an O vacancy with added H near the interface of monoclinic HfO2(001) on amorphous SiO2, 0.5 Å into the monoclinic HfO2 from interface 2
functional: HSE06
remark: one site in one model; this method missed its lab check
transition level above valence band of monoclinic HfO2 (+1/-1): 4.26 eV